Simulation summary

At the PBE0-D3(BJ)//ωB97X-D3(BJ) level, gaseous Te(NMe2)⁺ (singlet, cation of: (dimethylamido)tellurium) shows a singlet–triplet splitting ΔE$_{ST}$ (triplet minus singlet, no ZPE) of 0.09 eV.
According to B2GP-PLYP-D3(BJ)//ωB97X-D3(BJ), gaseous IrOCl2⁺ (singlet, cation of: dichlorooxoiridium) has a singlet–triplet splitting ΔE$_{ST}$ (triplet minus singlet, no ZPE) of 0.42 eV.
At the r²SCAN-D4//ωB97X-D3(BJ) level, gaseous Rh(PF3)⁻ (singlet, anion of: (trifluorophosphine)rhodium) shows a singlet–triplet splitting ΔE$_{ST}$ (triplet minus singlet, no ZPE) of 0.57 eV.
According to ωB97M-V//ωB97X-D3(BJ), gaseous TaS2⁻ (singlet, anion of: tantalum disulfide) (remark: spin-contaminated) has a singlet–triplet splitting ΔE$_{ST}$ (triplet minus singlet, no ZPE) of 0.26 eV.
According to B2GP-PLYP-D3(BJ)//ωB97X-D3(BJ), gaseous MnMe(CO)3 (name: tricarbonyl(methyl)manganese) (remark: a ground state's spin is unsure) has a singlet–triplet splitting ΔE$_{ST}$ (triplet minus singlet, no ZPE) of 0.86 eV and a ΔE$_{el}$ (quintet − singlet) of 1.54 eV.
According to r²SCAN-D4//ωB97X-D3(BJ), gaseous MoCp(CO)3⁺ (singlet, cation of: tricarbonyl(cyclopentadienyl)molybdenum) has a singlet–triplet splitting ΔE$_{ST}$ (triplet minus singlet, no ZPE) of 0.18 eV.
According to r²SCAN-D4//ωB97X-D3(BJ), gaseous Co(PF3)2⁻ (singlet, anion of: bis(trifluorophosphine)cobalt) (remark: a ground state's spin is unsure) has a singlet–triplet splitting ΔE$_{ST}$ (triplet minus singlet, no ZPE) of 0.45 eV.
According to ωB97M-V//ωB97X-D3(BJ), gaseous Ir(C2H4)2⁺ (singlet, cation of: bis(ethylene)iridium) (remark: a ground state's spin is unsure; the ion may have a lower form) has a singlet–triplet splitting ΔE$_{ST}$ (triplet minus singlet, no ZPE) of 0.07 eV.
According to PBE0-D3(BJ)//ωB97X-D3(BJ), gaseous PtH⁺ (singlet, cation of: platinum monohydride) (remark: the ion may have a lower form) has a singlet–triplet splitting ΔE$_{ST}$ (triplet minus singlet, no ZPE) of 0.14 eV.
At the PBE0-D3(BJ)//ωB97X-D3(BJ) level, gaseous AsClBr⁻ (singlet, anion of: bromochloroarsenic) (remark: a ground state's spin is unsure) shows a singlet–triplet splitting ΔE$_{ST}$ (triplet minus singlet, no ZPE) of -0.02 eV.
At the ωB97M-V//ωB97X-D3(BJ) level, gaseous Sb(SiMe3)2⁺ (singlet, cation of: bis(trimethylsilyl)antimony) (remark: a ground state's spin is unsure) shows a singlet–triplet splitting ΔE$_{ST}$ (triplet minus singlet, no ZPE) of 0.03 eV.
According to ωB97M-V//ωB97X-D3(BJ), gaseous Mo(CO)2(NH3) (name: amminedicarbonylmolybdenum) (remark: a ground state's spin is unsure) has a singlet–triplet splitting ΔE$_{ST}$ (triplet minus singlet, no ZPE) of 0.03 eV.